| crystal | system | functional | remark | result |
|---|---|---|---|---|
| gas-phase reaction MoCl5 + SiF(OH)(OSiH3)2 → Mo(OSiF(OSiH3)2)Cl4 + HCl | second reactant: a molecular model of a silanol beside a fluoride; surface modeled: silica | transition-state theory with Eckart tunneling on r2SCAN-D4//ωB97X-D3(BJ) | not checked against measurements | log10 of the rate constant in cm³ molecule⁻¹ s⁻¹ (100 °C, high-pressure limit) -17.6; log10 of the rate constant in cm³ molecule⁻¹ s⁻¹ (200 °C, high-pressure limit) -17.5; log10 of the rate constant in cm³ molecule⁻¹ s⁻¹ (300 °C, high-pressure limit) -17.4; log10 of the rate constant in cm³ molecule⁻¹ s⁻¹ (400 °C, high-pressure limit) -17.3 |
| gas-phase ligand exchange Pt(acac)2 + SiH2Cl2 → Pt(acac)Cl + SiH2ClOC(CH3)(CHC(CH3)(O)) | acac: acetylacetonate | transition-state theory with Eckart tunneling on PBE0-D3(BJ)//ωB97X-D3(BJ) | not checked against measurements | log10 of the rate constant in cm³ molecule⁻¹ s⁻¹ (100 °C, high-pressure limit) -30.7; log10 of the rate constant in cm³ molecule⁻¹ s⁻¹ (200 °C, high-pressure limit) -27.4; log10 of the rate constant in cm³ molecule⁻¹ s⁻¹ (300 °C, high-pressure limit) -25.2; log10 of the rate constant in cm³ molecule⁻¹ s⁻¹ (400 °C, high-pressure limit) -23.6 |
| gas-phase reaction Rh(CH2CHCH2)(CO)2 + HCl → RhCl(CO)2 + CH3CHCH2 | - | transition-state theory with Eckart tunneling on ωB97M-V//ωB97X-D3(BJ) | this method missed its lab check on rates; a lower saddle may exist | log10 of the rate constant in cm³ molecule⁻¹ s⁻¹ (100 °C, high-pressure limit) -23.4; log10 of the rate constant in cm³ molecule⁻¹ s⁻¹ (200 °C, high-pressure limit) -21.3; log10 of the rate constant in cm³ molecule⁻¹ s⁻¹ (300 °C, high-pressure limit) -19.9; log10 of the rate constant in cm³ molecule⁻¹ s⁻¹ (400 °C, high-pressure limit) -18.9 |
| the gas-phase oxidative addition Rh(Me-amd)(CO)2 + NH3 → RhH(Me-amd)(NH2)(CO)2 | Me-amd: N,N'-dimethylacetamidinate | transition-state theory with Eckart tunneling on PBE0-D3(BJ)//ωB97X-D3(BJ) | the same calculation in ωB97M-V missed its lab check on rates; may be far slower at low pressure | log10 of the rate constant in cm³ molecule⁻¹ s⁻¹ (100 °C, high-pressure limit) -37.7; log10 of the rate constant in cm³ molecule⁻¹ s⁻¹ (200 °C, high-pressure limit) -32.7; log10 of the rate constant in cm³ molecule⁻¹ s⁻¹ (300 °C, high-pressure limit) -29.3; log10 of the rate constant in cm³ molecule⁻¹ s⁻¹ (400 °C, high-pressure limit) -26.9 |
| the gas-phase abstraction B(CH3)3 + H → B(CH2)(CH3)2 + H2 | - | transition-state theory with Eckart tunneling on CCSD(T)//ωB97X-D3(BJ) | this method's rates of abstraction were about tenfold off measurements | log10 of the rate constant in cm³ molecule⁻¹ s⁻¹ (100 °C, high-pressure limit) -13.7; log10 of the rate constant in cm³ molecule⁻¹ s⁻¹ (200 °C, high-pressure limit) -13.0; log10 of the rate constant in cm³ molecule⁻¹ s⁻¹ (300 °C, high-pressure limit) -12.5; log10 of the rate constant in cm³ molecule⁻¹ s⁻¹ (400 °C, high-pressure limit) -12.1 |
| gas-phase oxidative-addition pathway from Co(CO)3 + SiH2Cl2 to Co(SiH2Cl)Cl(CO)3 | - | transition-state theory with Eckart tunneling on ωB97M-V//ωB97X-D3(BJ) | this method missed its lab check on rates; may be far slower at low pressure | log10 of the rate constant in cm³ molecule⁻¹ s⁻¹ (100 °C, high-pressure limit) -15.9; log10 of the rate constant in cm³ molecule⁻¹ s⁻¹ (200 °C, high-pressure limit) -15.6; log10 of the rate constant in cm³ molecule⁻¹ s⁻¹ (300 °C, high-pressure limit) -15.5; log10 of the rate constant in cm³ molecule⁻¹ s⁻¹ (400 °C, high-pressure limit) -15.3 |
| the gas-phase oxidative addition Ir(MeCp) + CH4 → IrH(MeCp)(CH3) | - | transition-state theory with Eckart tunneling on r2SCAN-D4//ωB97X-D3(BJ) | the same calculation in ωB97M-V missed its lab check on rates; a lower saddle may exist; one step's saddle wasn't found in DFT; needs a change of spin, so may be far slower; overstated, as the saddle lies below the reactants; may be far slower at low pressure; strong spin-orbit coupling is left out | log10 of the rate constant in cm³ molecule⁻¹ s⁻¹ (100 °C, singlet path, high-pressure limit) -9.4; log10 of the rate constant in cm³ molecule⁻¹ s⁻¹ (200 °C, singlet path, high-pressure limit) -9.8; log10 of the rate constant in cm³ molecule⁻¹ s⁻¹ (300 °C, singlet path, high-pressure limit) -10.3; log10 of the rate constant in cm³ molecule⁻¹ s⁻¹ (400 °C, singlet path, high-pressure limit) -10.7 |
| metathesis reaction WO2Cl2 + Si2H6 → WH(O)2Cl + SiH3SiH2Cl in the gas phase | - | transition-state theory with Eckart tunneling on PBE0-D3(BJ)//ωB97X-D3(BJ) | not checked against measurements | log10 of the rate constant in cm³ molecule⁻¹ s⁻¹ (100 °C, high-pressure limit) -27.9; log10 of the rate constant in cm³ molecule⁻¹ s⁻¹ (200 °C, high-pressure limit) -25.1; log10 of the rate constant in cm³ molecule⁻¹ s⁻¹ (300 °C, high-pressure limit) -23.2; log10 of the rate constant in cm³ molecule⁻¹ s⁻¹ (400 °C, high-pressure limit) -21.9 |
| gas-phase protolysis NiCp2 + CH3OH → Ni(CH3O)Cp + CpH | - | transition-state theory with Eckart tunneling on ωB97M-V//ωB97X-D3(BJ) | this method missed its lab check on rates | log10 of the rate constant in cm³ molecule⁻¹ s⁻¹ (100 °C, high-pressure limit) -27.1; log10 of the rate constant in cm³ molecule⁻¹ s⁻¹ (200 °C, high-pressure limit) -24.3; log10 of the rate constant in cm³ molecule⁻¹ s⁻¹ (300 °C, high-pressure limit) -22.4; log10 of the rate constant in cm³ molecule⁻¹ s⁻¹ (400 °C, high-pressure limit) -21.0 |
| the gas-phase silylation TaBr5 + SiHCl3 → Ta(SiCl3)Br4 + HBr | - | transition-state theory with Eckart tunneling on r2SCAN-D4//ωB97X-D3(BJ) | not checked against measurements | log10 of the rate constant in cm³ molecule⁻¹ s⁻¹ (100 °C, high-pressure limit) -34.7; log10 of the rate constant in cm³ molecule⁻¹ s⁻¹ (200 °C, high-pressure limit) -30.7; log10 of the rate constant in cm³ molecule⁻¹ s⁻¹ (300 °C, high-pressure limit) -28.0; log10 of the rate constant in cm³ molecule⁻¹ s⁻¹ (400 °C, high-pressure limit) -26.2 |
| the gas-phase silylation SiCl4 + SiH4 → SiH3SiCl3 + HCl | - | transition-state theory with Eckart tunneling on CCSD(T)//ωB97X-D3(BJ) | not checked against measurements | log10 of the rate constant in cm³ molecule⁻¹ s⁻¹ (100 °C, high-pressure limit) -51.6; log10 of the rate constant in cm³ molecule⁻¹ s⁻¹ (200 °C, high-pressure limit) -43.3; log10 of the rate constant in cm³ molecule⁻¹ s⁻¹ (300 °C, high-pressure limit) -37.8; log10 of the rate constant in cm³ molecule⁻¹ s⁻¹ (400 °C, high-pressure limit) -34.0 |
| the gas-phase ligand exchange Rh(CH2CHCH2)3 + SiCl4 → Rh(CH2CHCH2)2Cl + SiCl3CH2CHCH2 | - | transition-state theory with Eckart tunneling on PW6B95-D3(BJ)//ωB97X-D3(BJ) | not checked against measurements; part of the path wasn't followed, so the barrier may be higher | log10 of the rate constant in cm³ molecule⁻¹ s⁻¹ (100 °C, high-pressure limit) -29.6; log10 of the rate constant in cm³ molecule⁻¹ s⁻¹ (200 °C, high-pressure limit) -26.7; log10 of the rate constant in cm³ molecule⁻¹ s⁻¹ (300 °C, high-pressure limit) -24.7; log10 of the rate constant in cm³ molecule⁻¹ s⁻¹ (400 °C, high-pressure limit) -23.3 |
| metathesis reaction HfF4 + SiH2Cl2 → HfClF3 + SiH2ClF in the gas phase | - | transition-state theory with Eckart tunneling on PBE0-D3(BJ)//ωB97X-D3(BJ) | not checked against measurements | log10 of the rate constant in cm³ molecule⁻¹ s⁻¹ (100 °C, high-pressure limit) -18.8; log10 of the rate constant in cm³ molecule⁻¹ s⁻¹ (200 °C, high-pressure limit) -17.9; log10 of the rate constant in cm³ molecule⁻¹ s⁻¹ (300 °C, high-pressure limit) -17.2; log10 of the rate constant in cm³ molecule⁻¹ s⁻¹ (400 °C, high-pressure limit) -16.7 |
| gas-phase reaction Ru(cyclo[CHCHCHCHN])(EtCp) + Si(OH)4 → Ru(cyclo[CHCHCHCHN])(OSi(OH)3) + EtCpH | second reactant: a molecular model of a silanol, in a model with no Si-H; surface modeled: silica; EtCpH: 1-ethylcyclopentadiene | transition-state theory with Eckart tunneling on PBE0-D3(BJ)//ωB97X-D3(BJ) | not checked against measurements | log10 of the rate constant in cm³ molecule⁻¹ s⁻¹ (100 °C, high-pressure limit) -41.8; log10 of the rate constant in cm³ molecule⁻¹ s⁻¹ (200 °C, high-pressure limit) -34.9; log10 of the rate constant in cm³ molecule⁻¹ s⁻¹ (300 °C, high-pressure limit) -31.0; log10 of the rate constant in cm³ molecule⁻¹ s⁻¹ (400 °C, high-pressure limit) -28.7 |
| the gas-phase silylation NiCl2 + SiH4 → Ni(SiH3)Cl + HCl | - | transition-state theory with Eckart tunneling on r2SCAN-D4//ωB97X-D3(BJ) | not checked against measurements | log10 of the rate constant in cm³ molecule⁻¹ s⁻¹ (100 °C, high-pressure limit) -25.4; log10 of the rate constant in cm³ molecule⁻¹ s⁻¹ (200 °C, high-pressure limit) -21.9; log10 of the rate constant in cm³ molecule⁻¹ s⁻¹ (300 °C, high-pressure limit) -19.8; log10 of the rate constant in cm³ molecule⁻¹ s⁻¹ (400 °C, high-pressure limit) -18.4 |
| bimolecular gas-phase addition step NH3 + MoO2Br2 → MoO(NH2)(OH)Br2 | - | transition-state theory with Eckart tunneling on PW6B95-D3(BJ)//ωB97X-D3(BJ) | not checked against measurements; may be far slower at low pressure | log10 of the rate constant in cm³ molecule⁻¹ s⁻¹ (100 °C, high-pressure limit) -27.4; log10 of the rate constant in cm³ molecule⁻¹ s⁻¹ (200 °C, high-pressure limit) -24.5; log10 of the rate constant in cm³ molecule⁻¹ s⁻¹ (300 °C, high-pressure limit) -22.6; log10 of the rate constant in cm³ molecule⁻¹ s⁻¹ (400 °C, high-pressure limit) -21.2 |